Calculated properties

At the r2SCAN+rVV10 level, a surface Al atom (bonded to 4 O, and to N of the adsorbate; 1.8 Å below the adsorbate-free surface's top heavy atom) beside intact adsorbed Hf(NEtMe)4 on a-Al2O3 functionalized with OH at 7.2 groups/nm² (coverage 0.45 × 10¹⁴ cm⁻²) (remark: one small patch, and a learned potential made the glass; the surface is metastable, as it has a lower form; at best metastable, as a reacted form is lower) shows a length of the shortest aluminum–oxygen bond of 1.82 Å, a max. Al-O bond distance of 1.97 Å and a d(Al–N_ads) of 1.97 Å.